| Formula | Space group | Method | Bader partial charge averaged over Na sites [e] | Bader partial charge averaged over Ca sites [e] | Bader partial charge averaged over Cl sites [e] |
|---|---|---|---|---|---|
| CaNa6Cl8 | Fm-3m | r²SCAN | 0.89 | 1.58 | -0.86 |